First-principles data

## full-Heusler Fe2TiGe
r2SCAN results
computed band gap: 0.5 eV